amorphous MoO3 with an OH density of 4.1 nm⁻², as a model of native Mo oxide, reaction [C6H5N]H* + Ru(EtCp)2 → [C6H5N]Ru(EtCp)* + EtCpH (Ru(EtCp)2 = bis(ethylcyclopentadienyl)ruthenium) at a full inhibitor layer of aniline (bound by aniline + OH* → C6H6N* + H2O; 2.7 per nm²), less one molecule per cell,, A = 1.46 nm² per cell
functional: rev-vdW-DF2//r²SCAN+rVV10
remark: not checked against measurements; one patch of a glass that a learned potential made
ΔE‡ relative to the separated reactants: 1.45 eV
Ea from the adsorbed state: 2.29 eV
reaction energy with the products still adsorbed, referenced to the separated reactants: 0.52 eV